Simulation summary

r2SCAN+rVV10 run on ordered CuGa0.5Al0.5Te2 in I-4, No. 82 finished: formation energy = -0.4 eV/atom
r2SCAN+rVV10 run on orthorhombic InS in Pnnm, No. 58 finished: largest acousto-optic figure of merit for longitudinal sound = 398.57 10⁻¹⁵ s³/kg, largest Brillouin figure n⁷p²/ρv = 5108 10⁻⁹ m² s/kg, change of the mean refractive index with pressure = 88.63 10⁻³ per GPa, largest stress-optic coefficient = 41.2 per TPa
evGW0 run on MgIn2Te4 in I-4, No. 82 finished: calculated band gap = 2.5 eV
DFT (r2SCAN) run on CoNi3Si8 in Pm-3m, No. 221 finished: bulk modulus = 177 GPa
DFT (r2SCAN) run on Ba3Zn2P4 in C2/m, No. 12 finished: density = 4.74 g/cm³, energy above competing phases = 10 meV/atom, cohesive energy = 3.53 eV/atom, states at Fermi level = 0.05 per eV per atom
G0W0@r2SCAN run on InSbSe4 in P2/m, No. 10 finished: narrowing of the bands at the Fermi level by G0W0 from r2SCAN = -16 %, occupied bandwidth by G0W0 from r2SCAN = 6.10 eV, quasiparticle weight Z at the Fermi level by G0W0 from r2SCAN = 0.682
r2SCAN+rVV10 run on SrGa2Se2S2 (001) surface in Fddd, No. 70 finished: surface energy = 0.6 J/m2
isotropic Eliashberg theory in r2SCAN run on Ca2Au7Al3 in P2/m, No. 10 finished: superconducting temperature by isotropic Eliashberg theory = 2.5 K
r2SCAN+U run on RbCrV2O7 (100) surface in P2/c, No. 13 (remark: may be polar) finished: surface energy = 1.1 J/m2
DFT (r2SCAN) run on NdCd6 (110) surface in I4/mmm, No. 139 finished: surface energy = 0.6 J/m2
DFT (r2SCAN) run on Ba2GaSn3 in P3m1 finished: formation energy = -0.7 eV/atom
DFT (r2SCAN) run on Li2Ta3N5 in C2/m, No. 12 finished: formation energy = -1.3 eV/atom